First-principles data

Q: What does r2SCAN give for Fe4Co4Si3 (I-4m2)?
A: The ΔE<sub>f</sub> is -0.29 eV atom⁻¹.

Q: What does r2SCAN give for ZrNbWN<sub>5</sub> (Pnma)?
A: The ΔE<sub>f</sub> is -1.07 eV atom⁻¹.

Task: estimate the r2SCAN+rVV10 result for LaCuSiTe<sub>4</sub> (P2/c).
Answer: ΔE<sub>f</sub> -0.64 eV atom⁻¹

Task: estimate the r2SCAN result for Cu<sub>2</sub>Zn<sub>2</sub>O<sub>3</sub> (C2).
Answer: ΔE<sub>f</sub> -1.11 eV atom⁻¹

Q: What does r2SCAN+rVV10 give for Y<sub>2</sub>C<sub>3</sub>Sb (P1) (no spin)?
A: The ΔE<sub>f</sub> is -0.58 eV atom⁻¹.

Task: estimate the r2SCAN result for TiMoRe<sub>2</sub> (Fm-3m).
Answer: ΔE<sub>f</sub> -0.34 eV atom⁻¹

Task: estimate the r2SCAN result for Ga4O5 (P21).
Answer: ΔE<sub>f</sub> -1.85 eV atom⁻¹

Q: What does r2SCAN give for SrCa<sub>2</sub>In<sub>2</sub>N<sub>4</sub> (P2<sub>1</sub>/m)?
A: The ΔE<sub>f</sub> is -0.65 eV atom⁻¹.

Task: estimate the r2SCANh result for Na2Ti3Cl8 (R3m) (no spin).
Answer: ΔE<sub>f</sub> -1.88 eV atom⁻¹

Task: estimate the r2SCAN+rVV10 result for Pd<sub>2</sub>O(SO<sub>4</sub>) (P2/m).
Answer: ΔE<sub>f</sub> -0.96 eV atom⁻¹

Q: What does r2SCAN+rVV10 give for Bi<sub>2</sub>ZrSnS<sub>6</sub> (R-3m)?
A: The ΔE<sub>f</sub> is -0.70 eV atom⁻¹.

Task: estimate the r2SCAN result for SrRhO<sub>3</sub> (Pnma).
Answer: ΔE<sub>f</sub> -1.84 eV atom⁻¹

Q: What does r2SCAN give for Rb<sub>8</sub>Sr<sub>6</sub>Lu<sub>6</sub>SnTe<sub>7</sub>O<sub>42</sub> (P-1)?
A: The ΔE<sub>f</sub> is -2.37 eV atom⁻¹.

Task: estimate the r2SCAN+U+rVV10 result for Ga<sub>2</sub>TiO<sub>4</sub>Se (Pnma).
Answer: ΔE<sub>f</sub> -2.23 eV atom⁻¹

Q: What does r2SCAN+rVV10 give for Sb<sub>2</sub>B<sub>4</sub>O<sub>8</sub>(C<sub>2</sub>O<sub>4</sub>) (P2<sub>1</sub>/c)?
A: The ΔE<sub>f</sub> is -1.90 eV atom⁻¹.

Q: What does r2SCAN+rVV10 give for NbVO<sub>4</sub>F<sub>2</sub> (P1)?
A: The ΔE<sub>f</sub> is -2.89 eV atom⁻¹.

Task: estimate the r2SCAN result for Ba<sub>3</sub>MnGe<sub>4</sub>Sb<sub>2</sub> (Cmcm).
Answer: ΔE<sub>f</sub> -0.63 eV atom⁻¹

Q: What does r2SCAN give for Ti<sub>9</sub>C<sub>2</sub>O<sub>4</sub> (P-3c1)?
A: The ΔE<sub>f</sub> is -1.81 eV atom⁻¹.

Q: What does PBEsol give for ScNi<sub>2</sub>Pd<sub>4</sub> (Cmmm)?
A: The ΔE<sub>f</sub> is -0.46 eV atom⁻¹.

Task: estimate the r2SCAN+U result for PtAu<sub>2</sub>CrO<sub>6</sub> (Imma).
Answer: ΔE<sub>f</sub> -0.88 eV atom⁻¹

Task: estimate the r2SCAN+U result for NiCr<sub>3</sub>O<sub>6</sub> (R-3).
Answer: ΔE<sub>f</sub> -2.03 eV atom⁻¹

Q: What does r2SCAN give for SrRu<sub>2</sub>O<sub>4</sub> (I4<sub>1</sub>/amd)?
A: The ΔE<sub>f</sub> is -1.54 eV atom⁻¹.

Q: What does r2SCAN+rVV10 give for Na<sub>3</sub>AcBi<sub>2</sub>Se<sub>6</sub> (C2/m)?
A: The ΔE<sub>f</sub> is -1.24 eV atom⁻¹.

Q: What does r2SCAN give for Sc<sub>3</sub>N (R3m)?
A: The ΔE<sub>f</sub> is -1.08 eV atom⁻¹.

Task: estimate the r2SCAN+rVV10 result for Pb<sub>9</sub>TiO<sub>11</sub> (P4).
Answer: ΔE<sub>f</sub> -1.52 eV atom⁻¹

Task: estimate the r2SCAN result for SnGe<sub>5</sub>Si (R-3m).
Answer: ΔE<sub>f</sub> 0.13 eV atom⁻¹

Q: What does r2SCAN give for MgGa<sub>2</sub>TiO<sub>6</sub> (P-1)?
A: The ΔE<sub>f</sub> is -2.64 eV atom⁻¹.

Task: estimate the r2SCAN result for double perovskite Sr<sub>2</sub>MgWO<sub>6</sub> (I4/m).
Answer: ΔE<sub>f</sub> -3.02 eV atom⁻¹

Q: What does r2SCAN give for HfZr<sub>5</sub>W<sub>2</sub>Re<sub>10</sub> (R3m)?
A: The ΔE<sub>f</sub> is -0.36 eV atom⁻¹.

Task: estimate the r2SCAN result for Mo<sub>3</sub>SiC<sub>2</sub> (P-6m2) (no spin).
Answer: ΔE<sub>f</sub> -0.07 eV atom⁻¹

Q: What does r2SCAN+rVV10 give for PmScSiO<sub>5</sub> (P2<sub>1</sub>/c)?
A: The ΔE<sub>f</sub> is -3.61 eV atom⁻¹.

Task: estimate the r2SCAN result for K<sub>2</sub>RuO<sub>2</sub> (I4/mmm).
Answer: ΔE<sub>f</sub> -0.99 eV atom⁻¹